## non-crystalline In–Ga–Zn oxide with [In]:[Ga]:[Zn] = 1:4:1, H on metal at an O vacancy holding one H (charge -1; with two electrons trapped on metals)
HSE06 on r²SCAN geometries results
remark: such values missed their lab check, which had only other elements; a learned potential made the glass; some sites may ionize in a larger cell; some sites include a lasting rearrangement of the glass; most sites are probably less stable than at charge +1
size of the quadrupole coupling C_Q of ²H (mean over the 5 sites where it's bonded to 1 Ga and 1 Zn): 0.071 MHz

## 2H-WSe2 (P63/mmc) substitutionally doped with vanadium to 6.7×10²⁰ cm⁻³ (4.17% of the tungsten sites), bulk layered crystal, periodic array of neutral dopants, at the undoped r2SCAN+rVV10 lattice, no spin-orbit coupling
r²SCAN on r²SCAN+rVV10 geometries results
remark: not checked against measurements; the sampled k-points may miss some valleys
Fermi level below the valence band edge: 0.254 eV
Fermi level below the conduction band edge: 1.341 eV

## NiSi (space group Pnma), C-N pair (C off-centre on a vacant Ni site and N off-centre on a vacant Ni site), MnP type structure, 96-site supercell, 2.58 Å apart, on lattice sites 2.65 Å apart, sharing no host neighbours, C beside 3 Si and 1 Ni, N beside 3 Si
PBEsol on rescaled r²SCAN geometries results
remark: not checked against measurements; may include binding to the vacancies beside the guests; the interaction reaches far, so further shells and periodic images may matter
binding energy (positive if they attract): 1.066 eV

## cubic GaP, osmium replacing gallium (Os(Ga)), net spin 1 μB at charge 0 and 2 μB at charge -1
r2SCAN results
remark: the spin is unsure; such energies were too low in their lab check
vertical emission energy if radiative (electron capture at charge 0): 0.40 eV
vertical photoionization energy (electron release from charge -1): 0.72 eV
vertical emission energy if radiative (hole capture at charge -1): 1.13 eV
vertical photoionization energy (hole release from charge 0): 1.45 eV

## abstraction reaction CH3 + Mo(N(CH3)2)4 → Mo(CH3NCH2)(N(CH3)2)3 + CH4 (gas phase)
r²SCAN-D4//ωB97X-D3(BJ) results
remark: the same calculation in ωB97M-V missed its lab check on activation energies
activation enthalpy at 298 K (from separated reactants, doublet path): -32.0 kJ/mol

## a-InGaZnO4 with OH coverage of 6.9 nm⁻², Cl atom (in AlCl; bonded to Al; accepting an H bond from O) of the adsorbed product of the step O-H* + O-AlMeCl* → (O)2AlCl* + CH4 (earlier: AlMe2Cl monomer binds at O-H and loses Me as CH4), coverage 0.86 per nm²
r²SCAN+rVV10 results
remark: one small patch, and a learned potential made the glass; the surface is metastable, as it has a lower form; the product may have lower forms
bond length Cl-Al: 2.16 Å
hydrogen-bond length from H to its acceptor (accepted from O): 2.32 Å
height above the adsorbate-free surface's top heavy atom: 0.9 Å

## a-In-Zn-O (cation ratio In:Zn = 2:1), O atom (bonded to 3 In and 1 Zn at 2.04 to 2.36 Å), defect-free, quenched sample 8
r²SCAN with semicore states results
remark: such values missed their lab check; a learned potential made the glass
quadrupole coupling C_Q of ¹⁷O: 3.09 MHz

## gas-phase formation of CoI(CO)3 and SiH2ICH2CHCH2 from Co(CH2CHCH2)(CO)3 and SiH2I2 via ligand exchange
ωB97X-D3(BJ) results
Co-I distance (new bond in the first product): 2.45 Å
Co-I Mayer bond order (new bond in the first product): 1.01
Hirshfeld charge on the Co in the first product: 0.02 e
Si-C distance (new bond in the second product): 1.87 Å
Si-C Mayer bond order (new bond in the second product): 1.06
Hirshfeld charge on the Si in the second product: 0.29 e

## H-Si(111) surface with each top Si atom singly terminated, etch step (*Si)SiH2F + H(g) → *Si• + SiH3F(g) (H• breaking the last Si-Si back bond), 1.15 nm² cell
r²SCAN+rVV10 results
zero-point correction to the adsorption energy before reaction: 0.01 eV
zero-point correction to the reaction energy (from the separated reactants to the separated products): 0.18 eV

## Ru (space group #194), Br randomly substituted for Ru, 6.2 per 100 lattice sites
r²SCAN on PBEsol geometries results
density of states at the Fermi level: 0.83 states/(eV atom)

## C (space group Fd-3m), Au on C's site, charge -2, spin 1/2, about Cs symmetry, nucleus: Au with 7 C at 1.91 to 2.53 Å, part of the defect, 1.92 Å from the atom with the most spin
HSE06 results
remark: transition-metal guests' couplings missed their lab check; the orbital term is left out, and may be large
principal ¹⁹⁷Au hyperfine value (smallest in size): 27.3 MHz
principal ¹⁹⁷Au hyperfine value (middle in size): -85.8 MHz
principal ¹⁹⁷Au hyperfine value (largest in size): -89.5 MHz
core-polarization part of the isotropic ¹⁹⁷Au hyperfine coupling: -22.2 MHz

## the reaction CH2CH2I* → C2H4* + I* on Co(0001)
harmonic transition-state theory on r²SCAN+rVV10//rev-vdW-DF2 results
remark: the same calculation in rev-vdW-DF2 missed its lab check on barriers; no saddle, as the path falls straight to the products; a reactant or product has no intact minimum
log10 of the backward rate constant in s⁻¹ (300 °C, per site at unit coverages): -7.4

## the second transition state in the aqueous cleavage of the Ta-O bond of TaO(OH)2-OTaO(OH)2 (a cluster model of Ta2O5) by F⁻, 1 further explicit water, etchant at 1 mol/L, a path on which the metal first binds the new group; at this point: Ta-O breaks
ωB97M-V/SMD//B3LYP-D4 results
Ta-O Wiberg bond order (bond to the leaving group): 0.04
intrinsic atomic orbital charge on the central Ta: 1.95 e
intrinsic atomic orbital charge on the leaving O: -0.80 e

## the aqueous conversion of [Hg(NO3)(OH)(H2O)2] (distorted seesaw, singlet, ligand bound by 1 O) to [Hg(NO3)(OH)(H2O)] (T-shaped, singlet, ligand bound by 1 O), balanced by liquid water; ligand, in any protonation state: nitrate
r²SCAN-D4/SMD//B3LYP-D4 with no outer waters results
remark: not checked against measurements
standard Gibbs energy change at 25 °C: -4.0 kJ/mol

## C-type Y2O3, vacancy–fluorine defect pair (V(O)–F(O)), charge 0, spin 1/2, about C1 symmetry, nucleus: Y with 6 O at 2.26 to 2.34 Å, 3.75 Å from the atom with the most spin
PBEsol on HSE06 geometries results
net spin on the atom (in its Voronoi cell): 0.082 electrons

## amorphous SiO2 with a monoclinic HfO2(001) overlayer, Hf atom (bonded to 4 O at 1.95 to 2.24 Å and 1 Hf at 3.16 Å; 1.7 Å from the defect's centre; 1.0 Å into the monoclinic HfO2 from the interface) at an O vacancy (charge -1; spin moment 1 μB; 0.8 Å into the monoclinic HfO2 from the interface) in a stack
HSE06 ΔSCF results
remark: atoms' shifts narrowly missed their lab check; one small model of the interface; the mean of any spin-split line; includes a move of the unpaired electrons, which photoemission may not show; the frozen core made Hf's shifts 21% too large in test molecules
core-level Hf 4f binding-energy shift (relative to the mean line inside the monoclinic HfO2 without the defect): -1.61 eV

## cyclo[CH(CH2CH3)CH2CH2CH2CH2] adsorbed on Al-terminated NiAl(100)
r²SCAN+rVV10//rev-vdW-DF2 results
remark: the same calculation in rev-vdW-DF2 missed its lab check
adsorption energy (negative if bound): -0.53 eV
formation energy (against CH4(g) and H2(g)): 4.74 eV

## a-Ga-Zn-O (cation ratio Ga:Zn = 2:1), O atom (bonded to 2 Ga and 1 Zn; 2.45 Å from the defect) at interstitial H (charge -1; as H on metal; nearest metals Zn at 1.6 Å, Ga at 1.9 Å, Ga at 2.9 Å, Ga at 2.9 Å and Ga at 3.0 Å)
r2SCAN results
remark: such values missed their lab check; a learned potential made the glass; usually not the lowest form at this charge; the sign means little, as η is near 1
quadrupole coupling C_Q of ¹⁷O: -4.33 MHz
field-gradient asymmetry η: 0.98

## iridium oxide (IrO2) (space group #136), palladium replacing oxygen (Pd(O)), rich limits set by the pure elements or spontaneous vacancies, ignoring other compounds
RPBE on r²SCAN geometries results
remark: not checked against measurements
solution energy (Ir-rich, Pd from bulk Pd): 4.60 eV
solution energy (O-rich, Pd from bulk Pd): 5.51 eV

## bare Mo(110) surface, band of the W-F stretch of F bonded to W (one mode per cell) at the reacting site after the step WF6 → WF5* + F*, 1.1 nm² cell
r²SCAN+rVV10 results
remark: the product may have lower forms
mean length of the stretching bonds: 1.912 Å
Cartesian force constant between the bond's two atoms (along the bond): 22.7 eV/Å²

## bare Ir(111) surface, band of the antisymmetric C-H stretch of CH3 bonded to N (the 2nd highest in wavenumber of 3 such; 8 modes per cell) at the reacting site after the step Hf(NMe2)4 → Hf(NMe2)3* + NMe2*, 1.0 nm² cell
r²SCAN+rVV10 results
remark: such values missed their lab check in r2SCAN+rVV10; the product may have lower forms
harmonic wavenumber of the band's lowest mode: 2984 cm-1
harmonic wavenumber of the band's highest mode: 3082 cm-1

## amorphous In-Ga oxide (In:Ga = 1:1), O atom (bonded to 3 Ga; 2.49 Å from the defect) at interstitial H (charge -1; as H on metal; nearest metals In at 1.8 Å, In at 2.2 Å, In at 2.5 Å, Ga at 3.0 Å and Ga at 3.2 Å)
LAK on r²SCAN geometries results
remark: such values missed their lab check; a learned potential made the glass; usually not the lowest form at this charge
quadrupole coupling C_Q of ¹⁷O: 5.86 MHz

## layered hexagonal (held flat) GaN with Li on 4.17% of the cation sites and Nb on 4.17% of the cation sites, stress-free, one quasi-random Ga44Li2Nb2N48 cell
HSE06 on r²SCAN+rVV10 geometries results
remark: not checked against measurements
highest filled level relative to the wurtzite phase's (aligned at the anions): 0.46 eV
lowest empty level relative to the wurtzite phase's (aligned at the anions): 0.00 eV

## monoclinic ZrO2(-111) hydroxylated to 4.5 bridged OH groups/nm², F atom (bonded to Xe) of intact adsorbed XeF2, coverage 0.75 per nm²
PBEsol ΔSCF on r²SCAN+rVV10 geometries results
remark: its lab check passed, but had no case like this; at best metastable, as a reacted form is lower; less sure, as electrons probably drifted into a level that the hole pulls down
core-level F 1s binding energy (from the vacuum level of the adsorbate-free surface, calibrated to one measured line): 689.83 eV

## α-Al2O3 (space group R-3c), Hf on Al's site next to interstitial H, net spin 1 μB at charge +1 and 0 μB at charge 0
HISS + one-dimensional multiphonon theory with HSE06 coupling results
remark: one charge is never the lowest (negative U); such values missed their lab check badly, and real capture can be far faster
direct multiphonon capture cross-section at 300 K (hole capture at charge 0): 2.7e-19 cm²

## MoSi2(s) formation via MoO2Cl2(g) + 10 SiHCl3(g) → MoSi2(s) + 8 SiCl4(g) + 3 H2(g) + 2 H2O(g)
ωB97M(2) with measured sublimation enthalpies and rev-vdW-DF2's formation energy of the solid results
remark: the same calculation in ωB97M-V missed its lab check
reaction enthalpy at 298 K: -3.20 eV

## gas-phase dissociation Hf(OMe)4(thf) → Hf(OMe)3(thf) + OCH3, thf: tetrahydrofuran
r²SCAN-D4//ωB97X-D3(BJ) results
remark: not checked against measurements
bond dissociation energy at 0 K: 4.85 eV

## elementary step SiH2I2* → SiHI2* + H* on CoSi2(111) (Si termination) with PF3 pre-adsorbed at 1.8 per nm², 1.12 nm² cell
harmonic transition-state theory on optB88-vdW//rev-vdW-DF2 results
remark: the same calculation in rev-vdW-DF2 missed its lab check on clean surfaces' barriers; any barrier to entering the layer is left out
log10 of the reaction probability per collision from the gas (300 °C, if the layer doesn't block it): -2.3

## ordered Hf0.5Zr0.5O2 (space group #7), lanthanum–carbon defect pair (La(Zr)–C(O)), polar orthorhombic phase, Hf and Zr in alternate (001) planes, charge 0, spin 1/2, on the O site with 1 Hf and 2 Zr at a mean 2.11 Å, about C1 symmetry, nucleus: O with 2 Hf at 2.15 to 2.18 Å and 2 Zr at 2.15 to 2.36 Å, 2.55 Å from the atom with the most spin
r²SCAN on HSE06 geometries results
remark: in a test radical the isotropic part was over 25% off the all-electron value
isotropic ¹⁷O hyperfine coupling a: -20.6 MHz
axial ¹⁷O hyperfine coupling b (A∥ = a + 2b): -5.44 MHz

## amorphous In-Ga oxide (In:Ga = 1:2), metal with a share of the trapped electrons at interstitial H (charge -1; with two electrons trapped on metals)
HSE06 ΔSCF on r²SCAN geometries results
remark: not checked against measurements; a learned potential made the glass; some sites aren't minima in HSE06; most sites include a lasting rearrangement of the glass; most sites are probably less stable than at charge +1
scatter (1σ) of the core-level Ga 2p binding-energy shift (over 19 sites where that is Ga): 0.25 eV

## 4H-SiC, complex formed by a carbon monovacancy and vanadium replacing silicon, on the hexagonal site of C and the hexagonal site of Si, net spin 1 μB at charge +2 and 2 μB at charge +1, in a metastable form at charge +2
HSE06 results
remark: such barriers missed their lab check, and real ones can be far lower
classical capture barrier from the configuration-coordinate curves (hole capture at charge +1): 0.03 eV
Marcus capture barrier (hole capture at charge +1): 0.03 eV

## gas-phase SiH2ClCH3···Al(CH3)3 adduct formed prior to ligand exchange to SiH2(CH3)2 and Al(CH3)2Cl, singlet
ωB97X-D3(BJ) results
Al-Cl distance (bond that the reaction forms): 2.61 Å
Al-Cl Mayer bond order (bond that the reaction forms): 0.26